Computed values

HSE06 predicts that Co$_2$BiO$_6$ in P-31m has a highest spin magnetic moment among all atomic sites of 0.273 Bohr magnetons.
HSEsol predicts that C$_6$H$_3$Cl$_3$ in C2/c (at p = 2 GPa) has a CBM effective mass of 2.71 m_0.